Computed values

formula  method  stretched Ru-C bond length in the TS geometry (bond breaking) [Å]  imaginary frequency of the transition state (magnitude, rigid slab) [cm-1]  Bader charge on the adsorbate in the transition state (net) [e]  ZPVE correction to the forward barrier height [eV]
the reaction Ru(CH2C(CH)CH2)(C6H6)* → Ru(C6H6)* + CH2C(CH)CH2* on Ru(0001)  rev-vdW-DF2  2.75  74  -0.38  -0.03